formula & case & theory & remark & adsorption energy E_ads before reaction (negative = exothermic) [eV] & ΔE (separated reactants → product) [eV] & energy of reaction from isolated reactants to product at the most favorable site sampled [eV] \\
\hline
α-cristobalite SiO2(101) at a single-silanol coverage of 4.9 groups/nm² & etch step (*CH2)(*O)2SiF + H(g) → (*CH2)(*O)SiHF + *O• (H• breaking the Si-O back bond, from the Si side; CH2 in place of one of the site's O neighbours), 1.63 nm² cell & rev-vdW-DF2//r2SCAN+rVV10 & not checked against measurements & -0.08 & 1.83 & 1.77 \\